Calculated properties

Crystal & System & Theory & Remark & ⁹¹Zr isotropic hyperfine coupling constant [MHz] \\
\hline
baddeleyite (ZrO$_{2}$) & Sr-vacancy pair ($\mathrm{Sr_{Zr}}$–$\mathrm{V_{O}}$), charge +1, spin 1/2, on the O site with 3 Zr at a mean 2.09 Å, about C1 symmetry, nucleus: Zr with 7 O at 2.02 to 2.38 Å, 2.34 Å from the atom with the most spin & r²SCAN on HSE06 geometries & this charge is never the stable one; the isotropic part is numerically unsure by about 3 MHz; the isotropic part lacks core polarization; in a test radical the isotropic part was over 25% off the all-electron value & 10.0 \\